Computed values

Calculations on the band of the antisymmetric Si-O stretch of O bonded to two Si (one mode per cell) at the reacting site before the step O-SiMe3* + ZnEt2 → O-ZnEt* + SiMe3Et (earlier: SiMe3(NMe2) binds at O-H and loses NMe2 as HNMe2) on hydroxylated α-cristobalite SiO2(101) (single silanols, 4.9 OH/nm²) (1.6 nm² supercell) with rev-vdW-DF2 (remark: not checked against measurements) yield an infrared intensity (per cell, field normal to the surface) of 310 km/mol.

With rev-vdW-DF2, we obtain for the band of the Hf-Cl stretch of Cl bonded to Hf (mixed with the wag of NH2 bonded to Si; the higher in wavenumber of 2 such; 2 modes per cell) at the reacting site after the step N-H* + HfCl4 → N-HfCl3* + HCl on β-Si3N4(10-10) with NH2 and NH coverages of 4.5 and 4.5 nm⁻² (1.3 nm² supercell) (remark: not checked against measurements; the product may have lower forms; less sure, as it couples to atoms that were held) an infrared intensity (per cell, field normal to the surface) of 33 km/mol.

Calculations on the band of the antisymmetric C-H stretch of CH3 bonded to C (the lower in wavenumber of 2 such; 4 modes per cell) at the reacting site after the step Si-H* + Ir(acac)3 → Si-Ir(acac)2* + Hacac on hydrogen-terminated silicon (100)-(2×1) with one hydrogen atom at each end of every dimer (1.2 nm² supercell) with DFT-PBEsol (remark: not checked against measurements; the product may have lower forms) yield an infrared intensity (per cell, field normal to the surface) of 4.9 km/mol.

With DFT-PBEsol, we obtain for the band of the umbrella of CH3 bonded to C (2 modes per cell) at the reacting site after the step AlMe2(OiPr) → AlMe(OiPr)* + Me* on bare Mo(110) (1.1 nm² cell) (remark: not checked against measurements; the product may have lower forms) an infrared intensity (per cell, field normal to the surface) of 9.4 km/mol.

With rev-vdW-DF2, we obtain for the band of the In-O stretch of OH bonded to Al and In (mixed with the skeletal bend at Al bonded to two C and two O; one mode per cell) at the reacting site after the step O-H* + AlMe3 → O-AlMe2* + CH4 on InGaZnO4 (amorphous, surface OH: 6.9 nm⁻²) (1.2 nm² supercell) (remark: not checked against measurements; one small patch, and a learned potential made the glass; the product may have lower forms) an infrared intensity (per cell, field normal to the surface) of 1.5 km/mol.

Calculations on the band of the antisymmetric C-H stretch of CH3 bonded to N (the higher in wavenumber of 2 such; one mode per cell) at the reacting site after the step SiMe3(NMe2) → SiMe3* + NMe2* on Ru(0001) with a (2×2) O adlayer at quarter-monolayer coverage in hcp hollows (1.0 nm² supercell) with r2SCAN+rVV10 (remark: not checked against measurements; the product may have lower forms) yield an infrared intensity (per cell, field normal to the surface) of 1.9 km/mol.

Calculations on the band of the O-H stretch of hydrogen-bonded OH bonded to two Hf (the lower in wavenumber of 2 such; one mode per cell) at the reacting site after the step O-H* + Si2Cl6 → O-Si(SiCl3)Cl2* + HCl (SiCl3 = trichlorosilyl) on hydroxylated (-111)-oriented monoclinic HfO2 surface with 2.3 × 10¹⁴ terminal and 2.3 × 10¹⁴ bridging OH per cm² (1.3 nm² supercell) with r2SCAN+rVV10 (remark: not checked against measurements; the product may have lower forms) yield an infrared intensity (per cell, field normal to the surface) of 15 km/mol.

With r2SCAN+rVV10, we obtain for the band of the O-H stretch of hydrogen-bonded OH bonded to two Al (the higher in wavenumber of 2 such; one mode per cell) at the reacting site after the step O-H* + SiPh(OMe)3 → O-SiPh(OMe)2* + MeOH on hydroxylated α-Al2O3(0001) with a bridging OH density of 15.3 nm⁻² (1.4 nm² supercell) (remark: not checked against measurements; the product may have lower forms) an infrared intensity (per cell, field normal to the surface) of 87 km/mol.

Calculations on the band of the rock of CH3 bonded to N (mixed with the motion of the slab's own bonds; Al-N stretch of N bonded to Al and two C; the 4th highest in wavenumber of 4 such; one mode per cell) at the reacting site after the step SiMe3(NMe2) → SiMe3* + NMe2* on clean (111) surface of aluminum (1.1 nm² supercell) with r2SCAN+rVV10 (remark: not checked against measurements; the product may have lower forms) yield an infrared intensity (per cell, field normal to the surface) of 0.7 km/mol.

With r2SCAN+rVV10, we obtain for the band of the antisymmetric N-C stretch of CH3 bonded to N (mixed with the rock of CH3 bonded to N; 2 modes per cell) at the reacting site after the step Si-H* + Hf(NMe2)4 → Si-Hf(NMe2)3* + HNMe2 on hydrogen-terminated Si-face 4H-SiC(0001) surface (one H on each surface Si) (1.0 nm² supercell) (remark: not checked against measurements; the product may have lower forms) an infrared intensity (per cell, field normal to the surface) of 0.0 km/mol.

Calculations on the band of the antisymmetric deformation of CH3 bonded to Al and Ir (the higher in wavenumber of 2 such; one mode per cell) at the reacting site before the step Cl* + AlMe2* → AlMe2Cl (earlier: AlMe2Cl monomer dissociates at its bond to Cl) on clean (111) surface of iridium (1.0 nm² supercell) with DFT-PBEsol (remark: not checked against measurements) yield an infrared intensity (per cell, field normal to the surface) of 0.1 km/mol.